{"formula": "Pb2ZrTiO6", "sg": "R3m", "case": "interstitial Cr", "xc": "DFT (r2SCAN)", "QTAIM charge of the Cr atom with the defect in the +1 charge state [e]": 1.31}
{"formula": "monoclinic BiSbTe3", "sg": "P2/m", "case": "substitutional Cr impurity at the Sb site, chemically ordered alloy", "xc": "r2SCAN+rVV10", "QTAIM charge of the Cr atom with the defect in the 0 charge state [e]": 1.04, "QTAIM charge of the Cr atom with the defect in the -1 charge state [e]": 0.95}